First-principles data

compound, method, remark, result
individual Ni atom on the (110) surface of Ir, GGA-PBEsol, -, closest Ir separation at the energetically most favourable adsorption site 2.39 Å; height above the topmost atom of the clean surface at the most stable adsorption site 1.13 Å; Bader charge at the preferred adsorption site 0.19 e; magnitude of the Hirshfeld atomic spin population N↑ − N↓ of the adatom at the minimum-energy site 0.00 μB
lone tungsten adatom on a pseudomorphic Ir monolayer film on Rh(111), GGA-PBEsol, the added element's arrangement is assumed, closest Ir separation at the energetically most favourable adsorption site 2.34 Å; height above the topmost atom of the clean surface at the most stable adsorption site 1.77 Å; Bader charge at the preferred adsorption site 0.81 e; magnitude of the Hirshfeld atomic spin population N↑ − N↓ of the adatom at the minimum-energy site 0.00 μB; hcp-site energy referenced to the fcc site -0.202 eV